DFT results

DFT (PBEsol) run on BaPd2Si [R-3m] finished: enthalpy of formation = -0.7 eV/atom
SG4 run on GaAl2As3 [Immm] finished: enthalpy of formation = -0.2 eV/atom
DFT (PBEsol) run on IrNiSi2 [Pmm2] finished: enthalpy of formation = -0.6 eV/atom
AM05 run on ZrPdAg [I4mm] finished: enthalpy of formation = -0.5 eV/atom
DFT (r2SCAN) run on NaHg2GaS4 [I-42m] finished: enthalpy of formation = -0.7 eV/atom
SevenNet-l3i5 (machine-learned potential) run on Ba2HfS2Te2 [I4/mmm] finished: enthalpy of formation = -1.8 eV/atom
PET-OMat-S+D3(BJ) (machine-learned potential) run on GaScInN3 [Imm2] finished: enthalpy of formation = -0.7 eV/atom
DFT (LDA) run on Rb2MgZnSTe2 [Cm] (remark: doubtful: it includes the strain energy of another functional's geometry) finished: enthalpy of formation = -1.0 eV/atom
PET-OMat-S+D3(BJ) (machine-learned potential) run on Al2Ga2As3Sb [Amm2] finished: enthalpy of formation = -0.3 eV/atom
hybrid DFT (HSE06) run on BaRh2Cu [R-3m] finished: enthalpy of formation = -0.2 eV/atom
DFT (PBEsol) run on Ag10InSn [C2/m] finished: enthalpy of formation = 0.0 eV/atom
rev-vdW-DF2 run on NbVTa2 [Fm-3m] finished: enthalpy of formation = 0.0 eV/atom
r²SCAN+SOC run on IrPtAl2 [Cmmm] finished: enthalpy of formation = -1.0 eV/atom
DFT (PBEsol) run on ordered W0.5Mo0.5Al [Pm] finished: enthalpy of formation = -0.1 eV/atom
DFT (PBEsol) run on GaScAl3N5 [P1] finished: enthalpy of formation = -1.3 eV/atom
r²SCAN+D3(BJ) run on NbV3S10 [Pm] finished: enthalpy of formation = -0.8 eV/atom
SevenNet-0+D3(BJ) (machine-learned potential) run on AgSCO3F3 [R-3] finished: enthalpy of formation = -1.2 eV/atom
DFT (PBEsol) run on NaLu2NbO6 [R3] finished: enthalpy of formation = -3.0 eV/atom
optB88-vdW run on BaInGa2Ge [Imm2] (remark: doubtful: it includes the strain energy of another functional's geometry) finished: enthalpy of formation = -0.4 eV/atom
SCAN+rVV10 run on Sc3Hf2ZrNi6 [C2/m] (remark: doubtful: it includes the strain energy of another functional's geometry) finished: enthalpy of formation = -0.5 eV/atom
PET-OMat-S (machine-learned potential) run on WMoVC3 [P-6] finished: enthalpy of formation = -0.2 eV/atom
SOGGA run on Ba2SrIn2As4 [C2/m] finished: enthalpy of formation = -0.8 eV/atom
r²SCAN+rVV10 run on HfMo4Se9Te [P3m1] finished: enthalpy of formation = -0.6 eV/atom
DFT (LDA) run on ZrSeS [Cm] (remark: doubtful: it includes the strain energy of another functional's geometry) finished: enthalpy of formation = -1.6 eV/atom